Simulation summary

DFT-PBEsol run on PtNbHf₂ (space group Fm3̄m) finished: resistivity at 300 K = 27.3 μΩ cm
DFT-r2SCAN run on MoWTaP₃ (space group R3) finished: resistivity at 300 K = 16.5 μΩ cm
DFT-PBEsol run on AgSrSb (space group P6̄m2) (remark: doubtful) finished: resistivity at 300 K = 81.7 μΩ cm
DFT-PBEsol run on TiWC₂ (space group Amm2) finished: resistivity at 300 K = 75.5 μΩ cm
DFT-PBEsol run on AlCuNiTi (space group F4̄3m) finished: resistivity at 300 K = 33.8 μΩ cm
DFT-r2SCAN run on ZrTiN2 (space group Pmmn) finished: resistivity at 300 K = 26.9 μΩ cm
DFT-r2SCAN run on Ir5LiAl4 (space group P4/mmm) finished: resistivity at 300 K = 3.0 μΩ cm
DFT-PBEsol run on CuAg₃ (space group P6₃/mmc), constrained to the Pt₃Cu lattice finished: resistivity at 300 K = 2.2 μΩ cm